{"formula": "HfZr2", "sg": "P6/mmm", "xc": "PBEsol", "calculated band gap [eV]": 0.00, "measured": "HfZr2 (phase not stated): band gap = 0 eV (a metal, no gap)"}
{"formula": "(110) InPd2Zr3 surface", "sg": "P4/mmm", "case": "8.9 Å thick film", "xc": "HSE06", "calculated band gap [eV]": 0.00}
{"formula": "CaCs2I4", "sg": "I4/mmm", "xc": "HSE06", "calculated band gap [eV]": 4.75}
{"formula": "Ti3Zn2Ga", "sg": "P4/mmm", "case": "(110) surface, 5.9 Å film", "xc": "HSE06", "calculated band gap [eV]": 0.00}
{"formula": "(001) Pd2Te surface", "sg": "I4/mmm", "case": "4.1 Å thick film", "xc": "r2SCAN+rVV10", "calculated band gap [eV]": 0.00}
{"formula": "(10-10) PtCuF6 surface", "sg": "R-3", "case": "5.8 Å thick film", "xc": "HSE06", "calculated band gap [eV]": 0.95}
{"formula": "Hf9TaNb2O3", "sg": "P-3m1", "xc": "PBEsol", "calculated band gap [eV]": 0.00}
{"formula": "(001) Ni6Ir2Mn surface", "sg": "P-1", "case": "10.8 Å thick film", "xc": "HSE06", "remark": "not the ground state", "calculated band gap [eV]": 0.00}
{"formula": "(100) SnHfSe2Te2 surface", "sg": "C2/m", "case": "12.4 Å thick film", "xc": "HSE06", "calculated band gap [eV]": 0.00}
{"formula": "MoNa2Cl6", "sg": "P-31m", "xc": "LDA", "calculated band gap [eV]": 0.00}
{"formula": "Sc2ZnGa", "sg": "Fm-3m", "case": "(110) surface, 11.7 Å film", "xc": "HISS", "calculated band gap [eV]": 0.00}
{"formula": "(11-20) PtLa2Ba surface", "sg": "R-3m", "case": "10.6 Å thick film", "xc": "HISS", "calculated band gap [eV]": 0.00}
{"formula": "AlMg3", "sg": "Fmmm", "xc": "optPBE-vdW", "calculated band gap [eV]": 0.00}
{"formula": "(100) SnPd8As2 surface", "sg": "P-1", "case": "13.4 Å thick film", "xc": "r²SCAN", "calculated band gap [eV]": 0.00}
{"formula": "(100) Ga2NiRuCa surface", "sg": "I-4m2", "case": "6.2 Å thick film", "xc": "r²SCAN", "calculated band gap [eV]": 0.00}
{"formula": "Ga2CoMg", "case": "slab cut parallel to the (010) plane, ~7 Å thick, indexed on the ordered crystal's axes, outermost Ga replaced by Sn", "xc": "HSE06", "calculated band gap [eV]": 0.00}
{"formula": "Na3Cs5Te8", "sg": "Cm", "xc": "SG4", "remark": "doubtful: the cells may differ in a second way, such as a distortion that only some of them made, so their differences needn't come from the stated change", "calculated band gap [eV]": 0.85}
{"formula": "(110) lutetium digermanate surface", "sg": "C2/m", "case": "16.1 Å thick film", "xc": "r2SCAN+D3(BJ)", "calculated band gap [eV]": 4.18}
{"formula": "BaTeS3", "sg": "Pnma", "case": "(001) surface, 22.0 Å film", "xc": "PBEsol", "calculated band gap [eV]": 1.76}
{"formula": "(110) Ni5Pt surface", "sg": "P4/mmm", "case": "7.3 Å thick film", "xc": "r2SCAN+rVV10", "calculated band gap [eV]": 0.00}
{"formula": "ZnRh2Y2", "sg": "C2/c", "xc": "HSE12s", "calculated band gap [eV]": 0.00}
{"formula": "YCa4Se5", "sg": "I4/mmm", "xc": "HISS", "calculated band gap [eV]": 0.00}
{"formula": "(101) Nb2Ti surface", "sg": "I4/mmm", "case": "12.4 Å thick film", "xc": "optB88-vdW", "calculated band gap [eV]": 0.00}
{"formula": "RhNiCu2", "sg": "C2/m", "case": "(010) surface, 3.8 Å film", "xc": "BLYP", "calculated band gap [eV]": 0.00}
{"formula": "ZrTiV2Mo4N8", "sg": "C2/m", "xc": "PBEsol", "calculated band gap [eV]": 0.00}
{"formula": "BaAu2GeTe4", "sg": "I222", "case": "(010) surface, 11.9 Å film", "xc": "PBEsol", "calculated band gap [eV]": 0.30}
{"formula": "(110) RhRuTi2 surface", "sg": "Fm-3m", "case": "6.5 Å thick film", "xc": "PBEsol", "calculated band gap [eV]": 0.00}
{"formula": "(101) Ti5Te4 surface", "sg": "I4/m", "case": "13.8 Å thick film", "xc": "HSE06", "calculated band gap [eV]": 0.00}
{"formula": "(110) ZrSc4 surface", "sg": "I4/m", "case": "5.1 Å thick film", "xc": "HSE06", "calculated band gap [eV]": 0.00}
{"formula": "Zn2MgO3", "case": "slab cut parallel to the (10-10) plane, film thickness ~10 Å, {211}-oriented with respect to the parent cubic axes", "xc": "r²SCAN", "remark": "doubtful: the gap is so narrow that the bands may be crossed or inverted", "calculated band gap [eV]": 0.14}
{"formula": "AgAu", "sg": "Imma", "xc": "PBEsol", "calculated band gap [eV]": 0.00}
{"formula": "Ni3Ge4", "sg": "C2/m", "case": "(001) surface, 4.7 Å film", "xc": "HISS", "calculated band gap [eV]": 0.00}